ordered Ge0.75Si0.25O2 (space group R-3, #148), -2.4% biaxial strain in the (0001) plane; PBEsol; strain perpendicular to the (0001) plane 1.448 %
TiZn2 Laves phase, -1.5% biaxial strain in the (0001) plane; PBEsol; strain perpendicular to the (0001) plane 0.944 %
WN (tungsten mononitride) (space group P6_3/mmc, #194), +1.5% biaxial strain in the (0001) plane; PBEsol; strain perpendicular to the (0001) plane -0.876 %
tsumoite (bismuth monotelluride), +0.8% biaxial strain in the (0001) plane; PBE+D3(BJ); strain perpendicular to the (0001) plane -0.911 %
Co6 Mo1 Ti1 (space group P-6m2, #187), +1.2% biaxial strain in the (0001) plane; r²SCAN; strain perpendicular to the (0001) plane -0.690 %
hcp platinum (space group P6_3/mmc, #194), +1.5% biaxial strain in the (0001) plane; PBEsol; strain perpendicular to the (0001) plane -1.640 %
Li1 Sb1 Te2 (space group R-3m, #166), -3% biaxial strain in the (0001) plane; PBE; strain perpendicular to the (0001) plane 2.405 %
ordered GaTe0.25Se0.5S0.25 (space group R3m, #160), +1.5% biaxial strain in the (0001) plane; PBE+D3(BJ); strain perpendicular to the (0001) plane -1.055 %
ordered InSe0.5S0.5 (space group P-3m1, #164), -3% biaxial strain in the (0001) plane; PBE+D3(BJ); strain perpendicular to the (0001) plane 1.919 %
K1 O2 Sc1 (space group R-3m, #166), -1.6% biaxial strain in the (0001) plane; PBE; strain perpendicular to the (0001) plane 0.610 %
rhombohedral germanium telluride, -1.6% biaxial strain in the (0001) plane; PBEsol; strain perpendicular to the (0001) plane 1.508 %
ordered In0.8Al0.2P0.4Sb0.6 (space group R3m, #160), +2.25% biaxial strain in the (0001) plane; PBEsol; strain perpendicular to the (0001) plane -1.334 %
Mg2GeO4 (magnesium orthogermanate) (space group P-3m1, #164), +1% biaxial strain in the (0001) plane; PBE; strain perpendicular to the (0001) plane -0.352 %
ordered ZnS0.5Se0.5 (space group P3m1, #156), -3.6% biaxial strain in the (0001) plane; PBEsol; strain perpendicular to the (0001) plane 2.394 %
Ag4 In1 Mg3 (space group R-3m, #166), -0.5% biaxial strain in the (0001) plane; r²SCAN; strain perpendicular to the (0001) plane 0.250 %
GeC (space group P3m1), -4.5% biaxial strain in the (0001) plane; r²SCAN; strain perpendicular to the (0001) plane 1.069 %
Co3 Cu4 Pt1 (space group P3m1, #156), +0.8% biaxial strain in the (0001) plane; PBEsol; strain perpendicular to the (0001) plane -0.560 %
Ga1 P1 S1 Zn1 (space group R3m, #160), -1% biaxial strain in the (0001) plane; PBEsol; strain perpendicular to the (0001) plane 0.541 %
ordered Ga0.5Al0.5Se0.5S0.5 (space group P3m1, #156), +1.2% biaxial strain in the (0001) plane; PBE+D3(BJ); strain perpendicular to the (0001) plane -0.646 %
Mo3 Se8 Ta1 (space group P-6m2, #187), +1.6% biaxial strain in the (0001) plane; PBE+D3(BJ); strain perpendicular to the (0001) plane -0.570 %
ordered Ga0.5Al1.5S3 (space group R3, #146), +0.8% biaxial strain in the (0001) plane; PBE; strain perpendicular to the (0001) plane -0.469 %
GaAlN2 (space group P3m1), -1% biaxial strain in the (0001) plane; PBE; strain perpendicular to the (0001) plane 0.479 %
C1 Nb1 Si1 W1 (space group R3m, #160), +3.6% biaxial strain in the (0001) plane; r²SCAN; strain perpendicular to the (0001) plane -4.436 %
Ag1 Sb1 Se1 Te1 (space group P3m1, #156), -1% biaxial strain in the (0001) plane; PBE; strain perpendicular to the (0001) plane 1.028 %